Computed values

At the PET-OMat-S+D3(BJ) (machine-learned potential) level, triclinic ordered Ta$_{1.5}$Nb$_{0.5}$O$_5$ (space group P1) (uniaxially strained by +1.5% along [100]) shows an energy relative to the unstrained cell of 1.401 meV/atom and a uniaxial stress, positive in tension of 2.409 GPa.

At the PET-OMat-S (machine-learned potential) level, monoclinic Ag$_5$Se$_2$Cl (space group C2/m) (+0.8% (001) biaxial strain) shows an energy relative to the unstrained cell of 0.549 meV/atom and a mean in-plane stress, positive in tension of 0.493 GPa.